## the reaction AlH(CH3CH(CH3)O)* → Al(CH3CH(CH3)O)* + H* on Al-terminated Al3Ti(110)
harmonic transition-state theory on optB88-vdW//rev-vdW-DF2 results
remark: the same calculation in rev-vdW-DF2 missed its lab check on barriers
log10 of the forward rate constant in s⁻¹ at 200 °C: 4.7
log10 of the forward rate constant in s⁻¹ at 300 °C: 6.3
log10 of the forward rate constant in s⁻¹ at 400 °C: 7.4
log10 of the reverse rate constant in s⁻¹ at 300 °C, per site at unit coverages: 10.9

## CH$_{2}$NH$_{2}$* fragmentation step giving CH$_{2}$* + NH$_{2}$* on an Mo(321) slab
harmonic transition-state theory on rev-vdW-DF2 results
remark: this method missed its lab check on barriers
log10 of the forward rate constant in s⁻¹ at 200 °C: 6.2
log10 of the forward rate constant in s⁻¹ at 300 °C: 7.4
log10 of the forward rate constant in s⁻¹ at 400 °C: 8.3
log10 of the reverse rate constant in s⁻¹ at 300 °C, per site at unit coverages: -3.9

## *AlH(CH$_{3}$)F → *AlH(CH$_{3}$) + *F on the Al/Ir-terminated IrAl(110) facet
harmonic transition-state theory on r2SCAN+rVV10//rev-vdW-DF2 results
remark: the same calculation in rev-vdW-DF2 missed its lab check on barriers; a bond is so stretched that an adsorbate may be little more than its pieces; the saddle has no imaginary mode on a rigid slab
log10 of the forward rate constant in s⁻¹ at 200 °C: 1.8
log10 of the forward rate constant in s⁻¹ at 300 °C: 3.8
log10 of the forward rate constant in s⁻¹ at 400 °C: 5.2
log10 of the reverse rate constant in s⁻¹ at 300 °C, per site at unit coverages: 11.9

## dissociation of adsorbed SiClF$_{2}$ into SiClF* and F* on Si-terminated NbSi$_{2}$(10$\bar{1}$2)
harmonic transition-state theory on optB88-vdW//rev-vdW-DF2 results
remark: the same calculation in rev-vdW-DF2 missed its lab check on barriers
log10 of the forward rate constant in s⁻¹ at 200 °C: 9.8
log10 of the forward rate constant in s⁻¹ at 300 °C: 10.3
log10 of the forward rate constant in s⁻¹ at 400 °C: 10.7
log10 of the reverse rate constant in s⁻¹ at 300 °C, per site at unit coverages: 12.2

## CHCHCHCHCH* fragmentation step giving CHCHCH* + C$_{2}$H$_{2}$* on an Cu(111) slab
harmonic transition-state theory on optB88-vdW//rev-vdW-DF2 results
remark: the same calculation in rev-vdW-DF2 missed its lab check on barriers
log10 of the forward rate constant in s⁻¹ at 200 °C: -1.2
log10 of the forward rate constant in s⁻¹ at 300 °C: 1.3
log10 of the forward rate constant in s⁻¹ at 400 °C: 3.1
log10 of the reverse rate constant in s⁻¹ at 300 °C, per site at unit coverages: 7.9

## reaction Mo(CH3C(CH2)(CH3)N)((CH3)3CN)* → Mo((CH3)3CN)* + CH3C(CH2)(CH3)N* on Si-terminated tetragonal MoSi2(112)
harmonic transition-state theory on optB88-vdW//rev-vdW-DF2 results
remark: the same calculation in rev-vdW-DF2 missed its lab check on barriers; a much lower path may exist; no saddle, and the path may rise further
log10 of the forward rate constant in s⁻¹ at 200 °C: 0.8
log10 of the forward rate constant in s⁻¹ at 300 °C: 2.8
log10 of the forward rate constant in s⁻¹ at 400 °C: 4.3

## CH$_{3}$CH$_{2}$CH$_{3}$* dissociation to CH$_{3}$CH$_{2}$CH$_{2}$* + H* on Si-terminated PtSi(011) (cell axes ordered b < a < c)
harmonic transition-state theory on rev-vdW-DF2 results
remark: this method missed its lab check on barriers
log10 of the forward rate constant in s⁻¹ at 200 °C: 0.0
log10 of the forward rate constant in s⁻¹ at 300 °C: 2.0
log10 of the forward rate constant in s⁻¹ at 400 °C: 3.4
log10 of the reverse rate constant in s⁻¹ at 300 °C, per site at unit coverages: -6.4
log10 of the reaction probability per incident gas molecule at 300 °C: -10.5

## dissociation of adsorbed Al(CH$_{3}$CH(CH$_{2}$)CH$_{3}$)2F into adsorbed Al(CH$_{3}$CH(CH$_{2}$)CH$_{3}$)F and CH$_{3}$CH(CH$_{2}$)CH$_{3}$ on Al/Ni-terminated NiAl(110)
harmonic transition-state theory on rev-vdW-DF2 results
remark: this method missed its lab check on barriers
log10 of the forward rate constant in s⁻¹ at 200 °C: 8.4
log10 of the forward rate constant in s⁻¹ at 300 °C: 9.1
log10 of the forward rate constant in s⁻¹ at 400 °C: 9.6
log10 of the reverse rate constant in s⁻¹ at 300 °C, per site at unit coverages: 10.6
log10 of the reaction probability per incident gas molecule at 300 °C: 0.0

## dissociation of adsorbed CH$_{3}$NHCH$_{2}$C into adsorbed CH$_{3}$NHCHC and H on Ni(111)
harmonic transition-state theory on RPBE//rev-vdW-DF2 results
log10 of the forward rate constant in s⁻¹ at 200 °C: 5.3
log10 of the forward rate constant in s⁻¹ at 300 °C: 6.7
log10 of the forward rate constant in s⁻¹ at 400 °C: 7.6
log10 of the reverse rate constant in s⁻¹ at 300 °C, per site at unit coverages: 5.9

## dissociation of adsorbed BCl$_{3}$ into adsorbed BCl$_{2}$ and Cl on Rh(211)
harmonic transition-state theory on rev-vdW-DF2 results
remark: this method missed its lab check on barriers
log10 of the forward rate constant in s⁻¹ at 200 °C: 12.1
log10 of the forward rate constant in s⁻¹ at 300 °C: 12.3
log10 of the forward rate constant in s⁻¹ at 400 °C: 12.3
log10 of the reverse rate constant in s⁻¹ at 300 °C, per site at unit coverages: 3.7
log10 of the reaction probability per incident gas molecule at 300 °C: 0.0

## TiI$_{2}$(ads) → TiI(ads) + I(ads) on C54-TiSi$_{2}$(131) (Si/Ti termination, a < b < c)
harmonic transition-state theory on rev-vdW-DF2 results
remark: this method missed its lab check on barriers
log10 of the forward rate constant in s⁻¹ at 200 °C: 4.4
log10 of the forward rate constant in s⁻¹ at 300 °C: 5.8
log10 of the forward rate constant in s⁻¹ at 400 °C: 6.8
log10 of the reverse rate constant in s⁻¹ at 300 °C, per site at unit coverages: 11.4

## IrF$_{6}$* dissociation to IrF$_{5}$* + F* on Si/Ir(111) with 7.8 Si atoms/nm², lateral cell area: 1.03 nm²
harmonic transition-state theory on rev-vdW-DF2 results
remark: this method missed its lab check on clean surfaces' barriers; the surface itself rearranges; an adsorbed state may be short-lived; it may split as it lands; may be too fast, as any rise to the separated fragments isn't counted; further bonds break past the saddle
log10 of the forward rate constant in s⁻¹ at 200 °C: 12.5
log10 of the forward rate constant in s⁻¹ at 300 °C: 12.5
log10 of the forward rate constant in s⁻¹ at 400 °C: 12.6

## the reaction cyclo[C(CH2CH3)(SiH3)CHCHCHCH]* → cyclo[C(CH2CH3)(SiH2)CHCHCHCH]* + H* on Si-terminated CoSi2(111)
harmonic transition-state theory on optB88-vdW//rev-vdW-DF2 results
remark: the same calculation in rev-vdW-DF2 missed its lab check on barriers
log10 of the forward rate constant in s⁻¹ at 200 °C: 3.6
log10 of the forward rate constant in s⁻¹ at 300 °C: 4.6
log10 of the forward rate constant in s⁻¹ at 400 °C: 5.4
log10 of the reverse rate constant in s⁻¹ at 300 °C, per site at unit coverages: -0.2
log10 of the reaction probability per incident gas molecule at 300 °C: -6.7

## reaction dmap* → CH3N(CH3)CH2CH(CH2)O* + H* on Al-terminated θ-CuAl2(001), dmap: 1-dimethylamino-2-propoxide
harmonic transition-state theory on rev-vdW-DF2 results
remark: this method missed its lab check on barriers
log10 of the forward rate constant in s⁻¹ at 200 °C: -2.4
log10 of the forward rate constant in s⁻¹ at 300 °C: 0.3
log10 of the forward rate constant in s⁻¹ at 400 °C: 2.2

## decomposition SiN(CH$_{3}$)$_{2}$* → N(CH$_{3}$)$_{2}$* + Si* over Ni-terminated δ-Ni$_{2}$Si(100), indexed with b < a < c
harmonic transition-state theory on r2SCAN+rVV10//rev-vdW-DF2 results
remark: the same calculation in rev-vdW-DF2 missed its lab check on barriers
log10 of the forward rate constant in s⁻¹ at 200 °C: 2.7
log10 of the forward rate constant in s⁻¹ at 300 °C: 4.3
log10 of the forward rate constant in s⁻¹ at 400 °C: 5.5

## H abstraction from adsorbed AlH$_{2}$(N(CH$_{3}$)$_{2}$), giving AlH(N(CH$_{3}$)$_{2}$)* + H*, on Al-terminated Al$_{3}$Ta(110)
harmonic transition-state theory on optB88-vdW//rev-vdW-DF2 results
remark: the same calculation in rev-vdW-DF2 missed its lab check on barriers
log10 of the forward rate constant in s⁻¹ at 200 °C: 6.6
log10 of the forward rate constant in s⁻¹ at 300 °C: 7.9
log10 of the forward rate constant in s⁻¹ at 400 °C: 8.9
log10 of the reaction probability per incident gas molecule at 300 °C: 0.0